Calculated properties

Y2O2Te (space group I4/mmm) was studied in r²SCAN with independent particles and HSE06's gap, where its variation of the optical absorption onset with polarisation equals 0.53 eV, its IPA optical dielectric constant equals 6.27, its maximum theoretical power conversion efficiency (PCE) of a solar absorber layer 500 nm thick equals 1.9 % and its abs. coeff. (589 nm) equals 0.00 per μm.